Simulation summary

crystal & symmetry & case & functional & remark & highest Γ-point phonon frequency [1/cm] \\
\hline
In$_{6}$NP$_{4}$As & P3m1 & under an applied pressure of 2 GPa & optPBE-vdW & without LO-TO splitting & 473 \\